Simulation summary

monoclinic HfO2 in P21/c, Sn on Hf's site, net spin 1 μB at charge -1 and 0 μB at charge -2
functional: HISS
remark: one charge is never the lowest (negative U); the host also self-traps holes; such values missed their lab check
vertical emission energy for radiative hole capture at charge state -2: 3.75 eV
vertical excitation energy from the VBM to the defect level, initial charge state -1: 6.28 eV